First-principles data

[PET-OMat-S (machine-learned potential)] AuSn2Sb3 in Cc: bulk modulus = 40 GPa